| Crystal | Case | Theory | Remark | ¹⁷O quadrupolar coupling constant C_Q [MHz] |
|---|---|---|---|---|
| amorphous InGaZnO4 | O atom (bonded to 1 In, 1 Ga and 2 Zn; 3.42 Å from the defect) at an O vacancy (charge 0; the missing O was bonded to 1 Ga and 2 Zn; nearest metals Zn at 1.6 Å, Ga at 1.7 Å, Zn at 1.8 Å, Zn at 2.7 Å and Zn at 3.3 Å) | LAK on r2SCAN geometries | such values missed their lab check; a learned potential made the glass | 2.69 |
| amorphous multicomponent oxide with In, Ga and Zn cations in a mole ratio of 2:1:2 | O atom (bonded to 1 In and 3 Zn at 1.95 to 2.20 Å), defect-free, quenched sample 3 | LAK on r2SCAN geometries | such values missed their lab check; a learned potential made the glass; the sign means little, as η is near 1 | 1.87 |